Simulation summary

Formula	System	Functional	Si-Ge Wiberg bond order (bond to the leaving group)	Intrinsic atomic orbital charge on the central Si [e]	Intrinsic atomic orbital charge on the leaving Ge [e]
second reaction intermediate (IM2) in the aqueous-phase Si–Ge scission of the SiGe model cluster SiHF₂-GeH₃ by HF	3 further explicit waters, etchant at 1 mol/L, associative path; at this point: with the bond broken and a new group on the center	ωB97M-V/SMD//B3LYP-D4	0.04	1.86	-0.33